DFT results

crystal & symmetry & system & functional & remark & result \\
\hline
4H-SiC & - & Ca incorporated on the Si sublattice, 4H polytype, charge -1, spin 1/2, on the quasi-cubic site of Si, about Cs symmetry, nucleus: C with 4 Si at 1.87 to 1.89 Å, 2.91 Å from the atom with the most spin, mean of 2 alike & PBEsol on HSE06 geometries & - & A_iso(¹³C) 2.78 MHz; ¹³C anisotropic hyperfine parameter b (A∥ = a + 2b) 1.56 MHz; net spin within the atom's Voronoi cell 0.012 electrons \\
C & Fd-3m & Be on C's site next to N on C's site, charge +1, spin 1, about C3v symmetry, nucleus: C with 4 C at 1.49 to 1.55 Å, 1.49 Å from the atom with the most spin, mean of 3 alike & r2SCAN on HSE06 geometries & in a test radical the isotropic part was over 25% off the all-electron value & A_iso(¹³C) -4.28 MHz; ¹³C anisotropic hyperfine parameter b (A∥ = a + 2b) 1.00 MHz \\